Li$_4$CaSn$_4$Te$_7$ (space group P3m1, trigonal); an independent-particle absorption spectrum (r2SCAN+rVV10, shifted to HSE06's gap); birefringence at 589 nm 1.182; refractive index at 589 nm 5.10; computed height of the onset of absorption above the band gap 0.19 eV